DFT results

At the HSE06 level, Rh_Mo in 2H-MoS2 shows a ZPL position for electron capture by a center of charge 0 of 0.68 eV, a classical barrier for nonradiative electron capture in the 0 charge state of 0.55 eV and a PL peak position for radiative electron capture by the 0 charge state of 0.55 eV.
According to r2SCAN+rVV10, one N2 molecule in amorphous phase of MgAl2O4 (at one cell's bottleneck, in a ring of 4 Al, 1 Mg and 5 O atoms, centred 1.09 Å from the nearest atom of the undisturbed glass, closest contact N to Mg 2.26 Å, at the transition state) (remark: a learned potential made the glass; bonds of the glass change; a lower path may be missing) has a guest harm. vib. freq. (highest, glass fixed) of 2310 cm⁻¹, a 2nd highest harmonic normal-mode frequency of the gas species with the glass network fixed of 390 cm⁻¹, a 3rd highest harmonic vibrational wavenumber of the guest in the rigid glass of 330 cm⁻¹, a 4th highest harmonic frequency of the guest (host atoms fixed) of 310 cm⁻¹ and a 5th highest harmonic frequency of the guest (host atoms fixed) of 240 cm⁻¹.
According to HSE06 on r2SCAN geometries, an In atom (bonded to 6 O at 2.06 to 2.45 Å) in amorphous In-Zn mixed oxide with a molar In-to-Zn ratio of 5:1 (pristine structure from quench run 5) (remark: such values missed their lab check, which had only other elements; a learned potential made the glass) has a C_Q(¹¹⁵In) of 329 MHz.
According to harmonic transition-state theory on r2SCAN+rVV10//rev-vdW-DF2, the reaction Ru(EtCp)(dmpd)* → Ru(EtCp)* + dmpd* on Ru(10-15) precovered with 5.9 NH per nm² (1.69 nm² cell, dmpd: 2,4-dimethylpentadienyl) (remark: the same calculation in rev-vdW-DF2 missed its lab check on clean surfaces' barriers; the layer rearranges into a higher form than its reference, and a lower one may exist; the search may have missed a lower arrangement of the layer; may be too fast, as any rise to the separated fragments isn't counted) has a log10 k_fwd (s⁻¹) at 200 °C of 4.7, a log10 k_fwd (s⁻¹) at 300 °C of 6.1, a log10 k_fwd (s⁻¹) at 400 °C of 7.2 and a log10 of the unblocked reaction probability per gas-surface encounter at 300 °C (no blocking by the layer) of 0.0.
According to r2SCAN with HSE06 band edges, Mn_i in corundum-type Ga2O3 (optimal growth conditions for doping, Mn at -0.98 eV on a chemical-potential scale where the pure element is 0) (remark: a lower state may be missing; an unsure finite-size correction; not checked against measurements) has a formation energy E_f of the defect with charge +5 for a Fermi level at the top of the valence band of -7.53 eV, a formation energy E_f of the defect with charge +4 for a Fermi level at the top of the valence band of -8.20 eV, a formation energy E_f of the defect with charge +3 for a Fermi level at the top of the valence band of -6.21 eV and a defect formation energy E^f for a mid-gap Fermi level of 0.75 eV.
At the HSE06 level, the N_O–Sr_Hf complex in ferroelectric orthorhombic HfO2 (charge 0, spin 1/2, on the O site with 3 Hf at a mean 2.10 Å, about C1 symmetry, nucleus: O with 1 N at 1.38 Å and 4 Hf at 2.25 to 2.66 Å, 1.38 Å from the atom with the most spin) (remark: the electron may be partly the host's own) shows a p-projected spin magnetization within the atom's PAW sphere of 0.109 electrons.
According to HSE06 ΔSCF, an O atom (bonded to 2 Si at 1.62 to 1.64 Å with an angle of 167°; 5.4 Å from the defect's centre; 0.5 Å into the amorphous Si4O5N2 from the interface) at an N vacancy (charge 0; spin moment 1 μB; 1.6 Å into the amorphous Si4O5N2 from the interface) in a stack of Si4O5N2/Si(001) (remark: atoms' shifts narrowly missed their lab check; one small model of the interface; the mean of any spin-split line; the carrier is trapped on other atoms nearby) has an EB − ⟨EB⟩ for O 1s (average taken inside the amorphous Si4O5N2 without the defect) of -0.94 eV.
At the RPBE//r2SCAN+rVV10 level, initially bare MgO(100) with 11.4 × 10¹⁴ O cm⁻² replaced by S (in-plane supercell area: 1.41 nm2) (remark: a rebuilt layer, which a real surface needn't reach; the slab may be too thin) shows a change in vacuum level on surface modification, aligned to the potential in the slab interior of 2.30 eV.
According to r2SCAN, a threefold-coordinated Ga atom with one dangling bond and three As neighbours, near the interface between Al2O3 and In0.5Ga0.5As(110) (1.2 Å into the In0.5Ga0.5As from interface 1, the upper (110) face of In0.5Ga0.5As against Al2O3, total charge -1, reaction: Ga-H + H in a bond of the channel → bare Ga + H2) (remark: one path at one site in one model; the bonds that change differ from those named; not checked against measurements) has an energy of the initial state relative to the neutral dangling bond alone, H2 in the gas and an electron at the conduction edge of In0.5Ga0.5As of 0.70 eV, an energy of the transition state relative to the neutral dangling bond alone, H2 in the gas and an electron at the conduction edge of In0.5Ga0.5As of 1.53 eV and an energy of the final state relative to the neutral dangling bond alone, H2 in the gas and an electron at the conduction edge of In0.5Ga0.5As of 0.63 eV.
At the PBEsol ΔSCF on r2SCAN+rVV10 geometries level, an N atom (in C8H26HfN4; bonded to H, 2 C and Hf; donating an H bond to O; one of 2 alike) of reacted Hf(NMe2)4 (turned into C8H26HfN4 (with H2 from the slab, on O)) on OH/H2O-terminated AlN(0001) (3:1, one adsorbate on each top Al atom) (adsorbate coverage of 1.00 per nm²) (remark: not checked against measurements; the slab has an unscreened polarization field; the surface is metastable, as it has a lower form; other products may be lower) shows a N 1s core-level shift with respect to N bound to 2 C and Hf in gas-phase Hf(NMe2)4 of 2.06 eV.
At the r2SCAN+rVV10 on rescaled rev-vdW-DF2 geometries level, outward migration of fluorine at Cu(111) (F adlayer at 5.9 at./nm² (3 at./cell), only the most weakly held atom starting below the surface, from its energetically preferred site within a depth of 2.15 Å to its preferred surface site) (remark: not checked against measurements; a host atom moved far off its site; metastable, as a structure with another adatom moved lies lower; a lower route may have been missed; the saddle leads to a state with another adatom moved) shows an overall classical barrier height (ZPE excluded) of 0.09 eV.
According to rev-vdW-DF2, solid Ca(dme)(C5H5)2 (molecular crystal, space group Fdd2, 2 formula units per primitive cell) (remark: this method missed its lab check on differences between like compounds; this functional's sublimation energies depend on the pseudopotentials) has a static sublimation energy without vibrational contributions of 137.5 kJ/mol, an enthalpy of sublimation at 298 K of 131.3 kJ/mol, an energy required to separate the crystal into isolated molecules frozen at their crystal geometry of 146.4 kJ/mol and an energy change on relaxing an isolated molecule from its crystal geometry of -8.9 kJ/mol.
At the r2SCAN+rVV10 level, Gd in place of Hf at the head-to-tail 90° domain wall on (011) in polar orthorhombic (Pca21) Hf0.5Zr0.5O2 (a twin that exchanges b and c, by the operation (a,c,b), cations ordered in planes that alternate along a, charge -1, defect at (0, 0, 0) of the non-polar parent's cell, one defect per 75 Å² of wall) (remark: not checked against measurements; the periodic cell distorts the wall's potential step; the wall slides freely from some places; a deeper place may be missing; uncorrected for its images' field, which can attract the wall) shows a domain-wall binding energy of the defect (positive = bound) of 0.079 eV.
At the HSE06 ΔSCF on r2SCAN+rVV10 geometries level, a C atom (bonded to 3 H and C; one of 5 alike) of intact adsorbed Nb(OEt)5 on hydroxyl-covered (0001) face of alpha-Al2O3 bearing 15.3 bridged OH groups per square nanometre (adsorbate coverage of 0.73 per nm²) (remark: not checked against measurements) shows a core-level C 1s binding-energy shift (relative to C bonded to 3 H and C in gaseous Nb(OEt)5) of -1.01 eV.
According to rev-vdW-DF2//r2SCAN+rVV10, the etch step *SbH + HCl(g) → Cl (on 1 Ga) + *SbH-H (HCl splitting its H-Cl bond; once the site has reacted with 1 HCl) on pristine GaSb(110) (lateral cell size: 1.58 nm²) (remark: not checked against measurements) has an adsorption energy ΔE_ads of the unreacted species (more negative = more strongly bound) of -0.57 eV and an E(product) − E(separated reactants) of -0.42 eV.
At the detailed balance with unit sticking on r2SCAN+rVV10//rev-vdW-DF2 level, Rh(CH2CHCH2)3 adsorbed on Rh(111) (remark: the same calculation in rev-vdW-DF2 missed its lab check on binding energies; the slab's lower magnetic state isn't used) shows a log10 k_des (s⁻¹) at 200 °C of -7.0, a log10 k_des (s⁻¹) at 300 °C of -2.7 and a log10 k_des (s⁻¹) at 400 °C of 0.2.